Computed values

We ran harmonic transition-state theory on optB88-vdW//rev-vdW-DF2 on the reaction CH3C(CH2)N* → CH2C(CH2)N* + H* on Si-terminated TaSi2(10-12) (remark: the same calculation in rev-vdW-DF2 missed its lab check on barriers; the surface itself rearranges) and found that its log10 of the rate constant of the forward reaction in s⁻¹ at 200 °C is 0.0, its log10 of the rate constant of the forward reaction in s⁻¹ at 300 °C is 2.2, its log10 of the rate constant of the forward reaction in s⁻¹ at 400 °C is 3.7 and its common logarithm of the rate constant of the back reaction in s⁻¹ per site, at 300 °C and unit coverages is 4.7.
We ran HSE06 on r2SCAN+rVV10 geometries on antipolar orthorhombic (Pbca) HfO2 with Al on 6.25% of the cation sites and compensating vacancies on 1.56% of the O sites (clamped to the polar phase's (111) plane at 0% biaxial strain, in its own lowest orientation, one quasi-random Hf30Al2O63 cell) (remark: not checked against measurements) and found that its energy referenced to the polar Pca21 film is 6.3 meV per formula unit.
When the conversion of adsorbed Al(CH3)2Cl and adsorbed CoCl2 into adsorbed Al(CH3)2Cl2 and adsorbed CoCl on Al/Co-terminated CoAl(110) is calculated with RPBE//rev-vdW-DF2 (remark: this method puts whole depositions too far uphill; a bond is so stretched that an adsorbate may be little more than its pieces; a pose with a barely broken bond is lower; the program warned about an electronic state), the reaction energy at infinite separation of the adsorbed species is -0.79 eV.
When the reaction [SbF(OH)2(H2O)](aq) ⇌ [SbF(OH)3]⁻(aq) + H⁺(aq) is calculated with PBE0-D3(BJ)/SMD//B3LYP-D4 with 12 explicit outer waters (remark: the same calculation in ωB97M-V/SMD missed its lab check; the method's mean absolute error on like measurements is 2.2 log units), the −log K_a at 25 °C is 5.8.